First-principles data

| crystal | space group | system | functional | work function [eV] |
|---|---|---|---|---|
| MgAuGa | P-62m | (11-21) surface plane, terminated by 2 Au, with 2 Mg beneath | DFT-r2SCAN | 3.98 |
| Sr5Nb5O17 | Pnnm | (100) surface, ending in O (out of 5 O) over 4 O (out of 5 O) and O | DFT-r2SCAN | 3.43 |
| Ba6O5F | C2/m | (001) surface, ending in half a plane of Ba over O2F | DFT-r2SCAN | 2.72 |
| Nb3In | Pm-3n | (110) surface, ending in Nb over Nb and Nb | DFT-r2SCAN | 3.62 |
| beta-MnNi | - | (100) surface plane, Mn-terminated, with Ni beneath | DFT-r2SCAN | 3.39 |
| MoNiP<sub>8</sub> | P-31c | (10-11) surface plane, terminated by a half layer of P, with P beneath | DFT-r2SCAN | 4.75 |
| PrPd2Si2 | I4/mmm | (001) surface, ending in half a plane of Pr over Si | DFT-r2SCAN | 2.46 |
| BaTiSeS2 | C2221 | (130) surface, ending in Se (out of SeS) over S (out of SeS) and Ba2Ti2S2 | DFT-r2SCAN | 5.07 |
| MoN2 | P-6m2 | (10-12) surface, ending in N over MoN | DFT-r2SCAN | 5.21 |
| BaRhRuO6 | P312 | (0001) surface, ending in half a plane of Ba over 3 O | DFT-r2SCAN | 3.04 |
| Sr2PtIn2 | C2/m | (001) surface, ending in In over Sr | DFT-r2SCAN | 3.12 |
| Cr<sub>3</sub>GaC | Pm-3m | (110) surface plane, CrGaC-terminated, with 2 Cr beneath | DFT-r2SCAN | 4.63 |